Computed values

LiAcRuH6 (P-6m2)
functional: r2SCAN shifted to the HSE06 gap
n∞: 2.52
optical dielectric constant: 6.37
RI at 589 nm: 2.63
birefringence in the long-wavelength limit: 0.245
589 nm birefringence: 0.118
direct absorption onset at α = 1 μm⁻¹: 1.44 eV

Tl5PS4F2 (Amm2)
functional: r2SCAN+rVV10 shifted to the HSE06 gap
n∞: 2.51
optical dielectric constant: 6.32
RI at 589 nm: 2.76
birefringence in the long-wavelength limit: 0.079
589 nm birefringence: 0.138
direct absorption onset at α = 1 μm⁻¹: 2.49 eV

RbK2GaAs2 (Ibam)
functional: r2SCAN+rVV10 shifted to the HSE06 gap
n∞: 2.64
optical dielectric constant: 6.98
RI at 589 nm: 3.35
birefringence in the long-wavelength limit: 0.132
589 nm birefringence: 0.382
direct absorption onset at α = 1 μm⁻¹: 1.29 eV

Pu(HF2)F3 (C2/c)
functional: r2SCAN+rVV10 shifted to the HSE06 gap
n∞: 1.54
optical dielectric constant: 2.36
RI at 589 nm: 1.55
birefringence in the long-wavelength limit: 0.119
589 nm birefringence: 0.126
Abbe value: 62